DFT results

Within r2SCANh, delafossite CuAlO₂ (space group R3̄m) is found to have an energy of formation of -2.3 eV/atom. Within r2SCAN+U, Ti₂TaO₆ (space group C2/m) (remark: the crystal is unstable) is found to have an energy to give off O2 of 5.33 eV per molecule. Within rev-vdW-DF2, Y₂Te₂S (space group R3̄m) is found to have a volume of 30 Å³/atom. Within r2SCAN+rVV10, Se₄O₇ (space group P2₁) is found to have a density of 4.28 g/cm³ and a cohesive energy of 3.44 eV/atom. TlTiSbO6 (space group P312) was studied in DFT (r2SCAN), where its calculated band gap equals 2.0 eV. Within r2SCAN+rVV10, ZnSnP₂ (space group P3m1) is found to have a volume of 20 Å³/atom. SrNiO₃ (space group Pbca) was studied in r2SCAN+U, where its volume equals 12 Å³/atom. Co₃Ni₂Ge₃B (space group P6₃/mcm) (no spin) was studied in DFT (r2SCAN), where its calculated band gap equals 0.0 eV.